First-principles data

Sr₂InAlO₅ [Ima2, No. 46] | DFT (r2SCAN) | average volume per atom 14.2 Å3/atom
PbZr₂SnSe₂S₄ [Pmn2₁, No. 31] | r2SCAN+rVV10 | average volume per atom 24.8 Å3/atom
Sr₃WO₆ [R3̄, No. 148] | r2SCANh | average volume per atom 14.8 Å3/atom
Ca₁₅PbHfO₃(SeO₃)₁₅ [P1, No. 1] | DFT-PBEsol | average volume per atom 13.9 Å3/atom